First-principles data

formula  symmetry  method  total magnetic moment per atom [μB/atom]
PuBaTl2Cl8  P2/m  r2SCAN+rVV10  0.3
W4VTi  C2/m  r2SCAN  0.1
VNa5Cl8  Cmmm  r2SCAN+U+rVV10  0.1
HfTiFe  Imma  r2SCAN  0.1
SnAuV2  I4/mmm  r2SCAN  0.0
TiNb2Ir  P42/mmc  r2SCAN  0.0
Al3NiAc4O12  I4/mmm  r2SCAN+U  0.0
MnTa4Se8  P63/mmc  r2SCAN  0.0
ScCu3Cs2F12  C2/m  r2SCAN  0.1
CoY5Se4  I4/m  r2SCAN  0.0
AuPtLa4  P2_1/m  r2SCAN  0.0
C14H14MnN2O5S2  C2/c  r2SCAN+rVV10  0.1